[r2SCAN+rVV10] film of Ti(0001) on Co2Si-type Ni2Si(210) (remark: this method failed its lab check): ideal work of separation (W_sep) = 4.67 J/m^2, metal–substrate work of adhesion W_a (not exceeding 2σ_metal) = 4.67 J/m^2, wetting angle θ = 20 °
[r2SCAN+rVV10] film of Mo(110) on Ta-terminated TaN(10−11) (tungsten carbide type): ideal work of separation (W_sep) = 4.51 J/m^2, metal–substrate work of adhesion W_a (not exceeding 2σ_metal) = 4.51 J/m^2, wetting angle θ = 70 °, interfacial distance = 2.36 Å